{"compound": "monoclinic TiSc5N6", "space_group": "C2/m", "system": "(010) slab, Sc2N2 termination above ScTiN2", "method": "r2SCAN meta-GGA", "perpendicular relaxation of the outermost nitrogen atoms away from the slab's central plane [Å]": -0.10, "perpendicular relaxation of the outermost scandium atoms away from the slab's central plane [Å]": -0.11}
{"compound": "tetragonal ZnCu2Pt", "space_group": "P4/mmm", "system": "(100) slab, a half-occupied layer of CuZn termination above PtCu", "method": "r2SCAN meta-GGA", "perpendicular relaxation of the outermost copper atoms away from the slab's central plane [Å]": -0.25, "perpendicular relaxation of the outermost zinc atoms away from the slab's central plane [Å]": -0.15}
{"compound": "marcasite-type iron diselenide", "system": "(010) slab, Se termination above Fe", "method": "r2SCAN meta-GGA", "perpendicular relaxation of the outermost selenium atoms away from the slab's central plane [Å]": 0.03}
{"compound": "Ag2InGaTe4", "space_group": "I-42m", "system": "(001) surface, ending in half a plane of Ag over 2 Te", "method": "r2SCAN+rVV10", "perpendicular relaxation of the outermost silver atoms away from the slab's central plane [Å]": -1.31}
{"compound": "orthorhombic RuMo3Nb4", "space_group": "Pmmm", "system": "(011) slab, a half-occupied layer of NbRu termination above NbMo", "method": "r2SCAN meta-GGA", "perpendicular relaxation of the outermost niobium atoms away from the slab's central plane [Å]": -0.24, "perpendicular relaxation of the outermost ruthenium atoms away from the slab's central plane [Å]": -0.32}
{"compound": "monoclinic Fe2Ba2LiN3", "space_group": "C2/c", "system": "(110) slab, N termination above Fe", "method": "r2SCAN meta-GGA", "perpendicular relaxation of the outermost nitrogen atoms away from the slab's central plane [Å]": -0.97}
{"compound": "Heusler Ni2MnSn", "space_group": "Fm-3m", "system": "(100) surface, ending in half a plane of Ni over MnSn", "method": "r2SCAN meta-GGA", "perpendicular relaxation of the outermost nickel atoms away from the slab's central plane [Å]": -0.37}
{"compound": "orthorhombic Pd3B", "space_group": "Pnma", "system": "(001) slab, B termination above Pd", "method": "r2SCAN meta-GGA", "perpendicular relaxation of the outermost boron atoms away from the slab's central plane [Å]": -0.62}